crystal  space group  system  method  remark  result
Co2Ge  Pnma  -  GGA-PBE  -  density of states within about 0.4 eV of the Fermi level 0.923 states/eV per atom; spin polarisation near the Fermi level -30.55 %; largest spin moment on one atom 0.814 μB
(0001)-oriented InCu3O2 surface  R-3m  13.0-Å-thick slab  PBEsol+D3(BJ)  doubtful: it includes the strain energy of another functional's geometry  surface energy 0.4 J/m²